[GGA-PBEsol] Sc5CoGa4 (P4/mmm): isotropic aggregate VS = 2.789 km/s, Debye temperature ΘD from the average sound velocity = 357.6 K
[r²SCAN] CaTi2In3Ga (Fmm2): isotropic aggregate VS = 2.712 km/s, Debye temperature ΘD from the average sound velocity = 324.9 K
[MACE-MPA-0 (machine-learned potential)] HfZr7Pt2Cu2 (Cm): isotropic aggregate VS = 2.405 km/s, Debye temperature ΘD from the average sound velocity = 297.4 K
[PET-OMat-S (machine-learned potential)] SnPbSi8Ge8C2 (P1): isotropic aggregate VS = 3.100 km/s, Debye temperature ΘD from the average sound velocity = 373.7 K
[r²SCAN] Al4Te3SSe2 (Cm): isotropic aggregate VS = 1.751 km/s, Debye temperature ΘD from the average sound velocity = 183.9 K
[GGA-PBEsol] InGaAsP (P1): isotropic aggregate VS = 2.335 km/s, Debye temperature ΘD from the average sound velocity = 265.5 K
[PET-OMat-S (machine-learned potential)] Rh3NiPt3 (Cmcm): isotropic aggregate VS = 2.498 km/s, Debye temperature ΘD from the average sound velocity = 342.8 K
[MACE-MPA-0 (machine-learned potential)] Zr6O3N (R3): isotropic aggregate VS = 3.512 km/s, Debye temperature ΘD from the average sound velocity = 476.1 K
[GGA-PBEsol] Sn4S7O (R3m): isotropic aggregate VS = 2.579 km/s, Debye temperature ΘD from the average sound velocity = 303.8 K
[MACE-MPA-0 (machine-learned potential)] V4Ru8GaSi3 (Pmmm): isotropic aggregate VS = 3.541 km/s, Debye temperature ΘD from the average sound velocity = 499.2 K
[PET-OMat-S (machine-learned potential)] Mo2NiPd11Zn2 (I4/mmm): isotropic aggregate VS = 2.544 km/s, Debye temperature ΘD from the average sound velocity = 345.4 K
[r²SCAN] AgRh3Pt5 (Fmm2): isotropic aggregate VS = 2.218 km/s, Debye temperature ΘD from the average sound velocity = 301.2 K
[MACE-MPA-0 (machine-learned potential)] CaCu3Si2Ge2O12 (C2/m): isotropic aggregate VS = 4.791 km/s, Debye temperature ΘD from the average sound velocity = 753.2 K
[MACE-MPA-0 (machine-learned potential)] Ag4In4TeSe7 (P1): isotropic aggregate VS = 1.390 km/s, Debye temperature ΘD from the average sound velocity = 150.0 K
[PET-OMat-S (machine-learned potential)] ScMn3S4 (Pm-3m) (remark: not the ground state): isotropic aggregate VS = 3.266 km/s, Debye temperature ΘD from the average sound velocity = 418.8 K
[GGA-PBEsol] Ti5Co4Al (P4/mmm): isotropic aggregate VS = 2.933 km/s, Debye temperature ΘD from the average sound velocity = 413.5 K